{"formula": "Ag2Sb2S5", "sg": "P-1", "xc": "r²SCAN shifted to the HSE06 gap", "calculated absorption onset relative to the band gap [eV]": 0.75, "lowest photon energy with direct absorption coefficient α_dir ≥ 10 μm⁻¹ [eV]": 2.00, "limiting efficiency of a 0.5-micrometre-thick solar cell based on the direct absorption spectrum [%]": 13.8}
{"formula": "Cs2ZrBi2 intermetallic", "sg": "Ibam", "xc": "r²SCAN shifted to the HSE06 gap + spin-orbit coupling", "calculated absorption onset relative to the band gap [eV]": 0.08, "lowest photon energy with direct absorption coefficient α_dir ≥ 10 μm⁻¹ [eV]": 0.88, "α_direct at λ = 589 nm [per μm]": 15, "limiting efficiency of a 0.5-micrometre-thick solar cell based on the direct absorption spectrum [%]": 16.2}